Task: estimate the HSE06 result for the Si_C defect near the polar-face SiO2/4H-SiC interface (SiO2 on silicon-face (0001) 4H-SiC, site in the SiC 3.8 Å away from interface 1, with 4 nearest-neighbour Si) (remark: one site in one model; this method missed its lab check).
Answer: isotropic Si-29 hyperfine coupling of the atom with the most spin (charge state +2) -1.5 MHz

Task: estimate the HSE06 result for an N vacancy near the interface of Si3N4 on Si(001) (0.2 Å into the amorphous Si3N4 from interface 2, at a site bonded to 3 Si) (remark: one site in one model; this method missed its lab check).
Answer: isotropic Si-29 hyperfine coupling of the atom with the most spin (charge state +2) -331.1 MHz

Task: estimate the HSE06 result for a near-interface hydrogen interstitial in SiO2/Si(001) model 2 (depth 0.1 Å in Si (interface 2), bonded to 2 Si in charge state +1 and to 1 Si in charge state -1) (remark: one site in one model; this method missed its lab check).
Answer: isotropic Si-29 hyperfine coupling of the atom with the most spin (charge state 0) -154.9 MHz

Q: What does HSE06 give for oxygen vacancy with incorporated hydrogen near the interface of amorphous SiO2 on amorphous InGaZnO4, model 2 (d_int = 5.7 Å (in a-SiO2, from interface #2)) (remark: one site in one model; this method missed its lab check)?
A: The isotropic Si-29 hyperfine coupling of the atom with the most spin (charge state 0) is -1081.7 MHz.

Task: estimate the HSE06 result for V_O near the SiO2/Si0.75Ge0.25(110) interface, Si0.75Ge0.25 strained to Si (3.4 Å from interface 2 in a-SiO2, coordinated by 2 Si) (remark: one site in one model; this method missed its lab check).
Answer: isotropic Si-29 hyperfine coupling of the atom with the most spin (charge state +1) -1074.9 MHz

Q: What does HSE06 give for an O vacancy with added H near the interface of HfO2/SiO2 on Si0.75Ge0.25(001) strained to Si (in amorphous SiO2, 0.1 Å from interface 1, where SiO2 meets the top (001) surface of Si0.75Ge0.25) (remark: one site in one model; this method missed its lab check)?
A: The isotropic Si-29 hyperfine coupling of the atom with the most spin (charge state 0) is -407.4 MHz.

Task: estimate the HSE06 result for O vacancy close to the Si(001)/Si4O5N2 interface (4.8 Å from interface 2 in a-Si4O5N2, coordinated by 2 Si) (remark: one site in one model; this method missed its lab check).
Answer: isotropic Si-29 hyperfine coupling of the atom with the most spin (charge state +1) -1031.9 MHz